Calculated properties

VW (Cmmm, No. 65)
functional: SevenNet-l3i5 (machine-learned potential)
remark: without LO-TO splitting
highest-frequency Γ mode without LO–TO splitting: 237 cm^-1

Ge2SiC (P-6m2)
functional: GFN1-xTB (tight binding)
frequency of the lowest Γ-point optical mode (negative values denote imaginary frequencies): -196.8 cm^-1

niobium dioxide (P42/mnm, No. 136), same cell size and shape as VO2
functional: RPBE
D(E) averaged from about 0.2 eV below to about 0.2 eV above EF: 0.535 states/eV per atom

NiAs-type cobalt arsenide
functional: r2SCAN
lattice constant a: 3.528 Å
lattice parameter c: 4.983 Å
crystallographic density Dx: 8.275 g/cm3
mean nearest-neighbour distance: 2.388 Å
measured: CoAs (Pnma): density = 8.22 g/cm³ (300 K)

YSc2In3N6 (Cm)
functional: PET-OMat-S (machine-learned potential)
E_form: -0.80 eV atom⁻¹

Li4RuCo3O8 (R-3m, No. 166)
functional: PBE+U
net magnetization: 0.69 μB per atom

In2CuSn3 (P63/mmc, No. 194)
functional: MACE-MPA-0 (machine-learned potential)
volume: 26.3 Å3/atom

SrCaTi2O6 (I-42m, No. 121), (001) biaxial strain, ε = +0.8%
functional: LDA
remark: doubtful
electron effective mass: 0.79 m_0

TaZn2 (Fd-3m, No. 227)
functional: WC
D(E) averaged from about 0.2 eV below to about 0.2 eV above EF: 0.379 states/eV per atom

TiNiGe half-Heusler
functional: PBE
E_form: -0.69 eV atom⁻¹

D022 tantalum trialuminide
functional: PBE
lattice constant a: 3.861 Å
lattice parameter c: 8.573 Å
crystallographic density Dx: 6.804 g/cm3
mean nearest-neighbour distance: 2.730 Å
shortest Al–neighbor distance in the first coordination shell: 2.730 Å
maximum first-shell Al–neighbour separation r_max: 2.885 Å
measured: a = 3.842, c = 8.553 Å (D022), density = 6.9 g/cm³

YIn2AlO6 (R3, No. 146), -0.8% strain applied along the [0001] axis
functional: MACE-MPA-0+D3(BJ) (machine-learned potential)
strain-induced change in total energy: 0.462 meV atom⁻¹
uniaxial stress σ (positive in tension): -1.510 GPa